Calculated properties

rhombohedral Zn2SnSiO6 in R3, (0001) plane strained biaxially by +2.4%, remaining dimensions unchanged by GGA-PBEsol => energy relative to the unstrained cell 15.88 meV/atom, mean in-plane stress, positive in tension 10.22 GPa
rhombohedral Hf5SiN8 in R-3m, 10 GPa by GGA-PBEsol => mean electron mass 0.32 electron masses